First-principles data

## conversion of surface-bound BH$_{3}$ to surface-bound BH$_{2}$ and one H adatom on Ir(111) with acac preadsorbed at an areal density of 3.1 nm⁻², 1.61 nm² cell, acac: acetylacetonate
r2SCAN+rVV10//rev-vdW-DF2 results
remark: the same calculation in rev-vdW-DF2 missed its lab check on clean surfaces' barriers; the layer rearranges into a lower form than its reference; an adsorbed state may be short-lived; the layer has a lower arrangement that the search missed; the search may have missed a lower arrangement of the layer; no saddle was found on the path; further bonds break past the saddle; the top lies below the separated reactants or products
energy of the highest point on the proposed reaction path with respect to the isolated adsorbed products: -0.16 eV